DFT results

Calculations on the reaction O-AlEt2* + H2O → O-AlEt(OH)* + C2H6 (co-reactant's ligand exchange; following O-H* + AlEt3 → O-AlEt2* + C2H6; the grafted Al is bonded to two O of the surface) on (001) surface of monoclinic HfO$_2$, hydroxylated with 7.6 bridging OH per nm² (1.06 nm² cell) with r²SCAN+rVV10 yield a highest occupied level of the slab (after the step, with any gaseous product gone, relative to vacuum) of -6.40 eV, a lowest unoccupied level of the slab (after the step, with any gaseous product gone, relative to vacuum) of -2.28 eV and a change in the cell's outward dipole (after the step, with any gaseous product gone, from the surface before the step) of 0.16 e Å.